Computed values

Al7Ga6MoSb6As7Cl [R3] was studied in r2SCAN+rVV10, where its calculated bandgap energy equals 0.00 eV.
Within G0W0 with spin-orbit coupling, AuAgO2 [P2_1/c] is found to have a calculated bandgap energy of 1.62 eV.
W4Ta20AsS3 [P4mm] was studied in DFT (r2SCAN), where its calculated bandgap energy equals 0.00 eV.
Within HSE06 with spin-orbit coupling, Bi2SbTe3 [P-3m1] is found to have a calculated bandgap energy of 0.00 eV.
Within hybrid DFT (HSE06), cubic VSrO3 is found to have a calculated bandgap energy of 1.26 eV.
Within B3LYP, InCu15LiB15S32 [P-4] is found to have a calculated bandgap energy of 3.46 eV.
Li3K29Si32 [R-3] was studied in r2SCAN+rVV10, where its calculated bandgap energy equals 2.07 eV.
Within DFT (r2SCAN), GeSi8 [I4_1/amd] is found to have a calculated bandgap energy of 0.73 eV.